Computed values

Sr2Ag3In6 (space group P31m, No. 157), neutral H at an interstitial site (H_i), cell size N_atoms = 33 by r2SCAN → density of states within about 0.4 eV of the Fermi level 0.375 states/eV per atom
Ba2GaAsP (space group Pmmn, No. 59), neutral As self-interstitial (As_i), cell size N_atoms = 30 by HSE06 → density of states within about 0.4 eV of the Fermi level 0.257 states/eV per atom
KNa2NiO2 (space group I4/mmm), neutral K vacancy, 30-atom cell by r2SCAN (remark: doubtful: the average over energy may be far from the value at the Fermi level itself, and can even change the other way) → density of states within about 0.4 eV of the Fermi level 0.280 states/eV per atom, spin polarisation near the Fermi level -98.79 %
La2Co4Ge3As (space group P4mm, No. 99), neutral Ge antisite on the Co site (Ge_Co) (next to 2 As and 2 Ge), cell size N_atoms = 30 by r²SCAN+rVV10 → density of states within about 0.4 eV of the Fermi level 0.575 states/eV per atom, spin polarisation near the Fermi level -8.72 %, net spin moment of the cell 9.961 μB, largest spin moment on one atom 1.304 μB
CrB-type HfPt, neutral missing Pt atom (v_Pt), cell size N_atoms = 24 by PBEsol → density of states within about 0.4 eV of the Fermi level 0.597 states/eV per atom
Ca3Ir2Si4 (space group C2/m, No. 12), substitutional Na on the Ca site (Na_Ca) (8-fold site), 1 of 9 replaced by PBEsol → density of states within about 0.4 eV of the Fermi level 0.403 states/eV per atom
MnCoNi6 (space group C2/m), neutral O interstitial, 32-atom cell by PBEsol → density of states within about 0.4 eV of the Fermi level 1.319 states/eV per atom, spin polarisation near the Fermi level -32.64 %, net spin moment of the cell 31.94 μB, largest spin moment on one atom 2.990 μB
Ca2Ru4B2SnSi3 (space group I4mm, No. 107) by BEEF-vdW → density of states within about 0.4 eV of the Fermi level 0.348 states/eV per atom
PdCuSn2 (space group P-3m1, No. 164) by HISS → density of states within about 0.4 eV of the Fermi level 0.265 states/eV per atom
Zr3HfTi2Pd6 (space group Cmmm, No. 65) by MS-PBEl → density of states within about 0.4 eV of the Fermi level 0.919 states/eV per atom
La2PdCu3Ge4 (space group P-4m2, No. 115), neutral Cu antisite on the La site (Cu_La), cell size N_atoms = 30 by PBEsol → density of states within about 0.4 eV of the Fermi level 0.449 states/eV per atom
Ru5Ni2Al7 (space group P4/mmm) by PBEsol → density of states within about 0.4 eV of the Fermi level 0.574 states/eV per atom, shear modulus (Hill average) 109.8 GPa, Young's modulus (Hill average) 279.2 GPa, elastic constant C11 315.4 GPa, elastic constant C12 148.1 GPa, elastic constant C13 141.3 GPa
ZrIr2 (space group I4_1/amd, No. 141) by HSE06 → density of states within about 0.4 eV of the Fermi level 0.437 states/eV per atom
Pd2SnTe3Se3 (space group Cm), neutral H interstitial, 27-atom cell by HISS → density of states within about 0.4 eV of the Fermi level 0.326 states/eV per atom
SrAg4Zn (space group P-6m2, No. 187), substitutional Cu on the Ag site (Cu_Ag) (8-fold site), 1 of 24 replaced by r²SCAN+rVV10 → density of states within about 0.4 eV of the Fermi level 0.381 states/eV per atom
Ti4InGeC2 (space group P-6m2, No. 187), neutral missing In atom (v_In), cell size N_atoms = 32 by PBEsol → density of states within about 0.4 eV of the Fermi level 0.514 states/eV per atom